Computed values

## Cd1 Mg6 O7 [I4/mmm]
DFT (PBEsol) results
Debye temperature (elastic): 729.9 K